Simulation summary

Formula, Symmetry, System, Method, Result
CoCu, "R-3m, #166", -, PET-OMat-S (machine-learned potential), average volume per atom 11.3 Å3/atom
SnSi6, "R3m, #160", at the lattice parameters of GeSi6, GFN1-xTB (tight binding), average DOS within approximately ±0.4 eV of the Fermi level 0.104 states/eV per atom